Calculated properties

With DFT (r2SCAN), we obtain for a (100)-oriented surface of barium ruthenium rhodium phosphide (BaRuRhP₂) in No. 119 (4.0-Å-thick slab) a work function of 4.3 eV.
With DFT (LDA), we obtain for neutral hydrogen in an interstitial position (Hᵢ) in intermetallic HfIrCu₄ in No. 216 (24-atom simulation cell) a density of states within about 0.4 eV of the Fermi level of 0.543 states/eV per atom.
Calculations on the (11-20) surface of Ba2AuP in R3m (11.4 Å film) with BEEF-vdW yield an ionization potential of 3.1 eV.
Calculations on a sheet of In2SeS in Imm2 (1 layer) with rVV10 yield a formation energy of -0.5 eV per atom.
Calculations on a zirconium-on-titanium substitution (ZrTi) in intermetallic TiRuAl₂ in No. 216 (1-in-16 replacement) with DFT-PBEsol yield a substitution energy of 0.3 eV.
Calculations on a germanium-on-carbon substitution (GeC) in Tl₃CO₃F in No. 176 (1-in-4 replacement) with TASK yield a computed widest gap near the Fermi level of 3.756 eV and a computed gap between filled and empty levels of 3.756 eV.
With SevenNet-0 (machine-learned potential), we obtain for the neutral aluminum vacancy (VAl) in a sheet of AlNaP₂Se₆ (40-atom cell, chemical potentials of the pure elements) a formation energy of 2.7 eV.
Calculations on Y4AgIn in P4/mmm with DFT-PBEsol yield a volume of 27 Å³ per atom.
Calculations on a (110)-oriented surface of intermetallic HgSnBi₂ in No. 225 (13.5-Å-thick slab) with DFT (LDA) yield a work function of 4.3 eV.
With optB88-vdW, we obtain for intermetallic HfPt₂ in No. 139 a density of states within about 0.2 eV of the Fermi level of 0.545 states/eV per atom and a mean Fermi velocity of 4.273 10⁵ m/s.
Calculations on the neutral magnesium vacancy (VMg) in intermetallic Ba₂Mg₃Al in No. 166 (24-atom cell, chemical potentials of the pure elements) with hybrid DFT (HSE06) (remark: doubtful: it includes the strain energy of another functional's geometry) yield a formation energy of 0.9 eV.
Calculations on Ba3Pd2Ag7 in R-3m with DFT-PBEsol yield a density of states within about 0.4 eV of the Fermi level of 0.454 states/eV per atom, a shear modulus (Hill average) of 21.46 GPa, a Young's modulus (Hill average) of 57.96 GPa, an elastic constant C11 of 93.93 GPa, an elastic constant C12 of 53.23 GPa and an elastic constant C13 of 47.87 GPa.
With WC, we obtain for Ga₅In₂P₄As₃ in No. 8 a computed widest gap near the Fermi level of 0.687 eV and a computed gap between filled and empty levels of 0.687 eV.
With DFT (r2SCAN), we obtain for a tin-on-aluminum substitution (SnAl) (site 1 of 4) in Al₄InP₂As₃ in No. 44 (1-in-12 replacement) a lattice constant a of 4.033 Å, a lattice constant b of 4.059 Å, a lattice constant c of 28.53 Å, a mean distance from the doped site to its 4 nearest neighbours of 2.632 Å and a change in volume per atom of 1.975 %.
Calculations on a (010)-oriented surface of barium magnesium silicide (BaMgSi) in No. 62 (9.5-Å-thick slab) with DFT-PBEsol yield a surface energy of 0.8 J/m².
Calculations on a 2D sheet of BiSbSe₂Te in No. 160 (1L) with r2SCAN+D4 (remark: doubtful: it includes the strain energy of another functional's geometry) yield a formation energy of -0.2 eV per atom.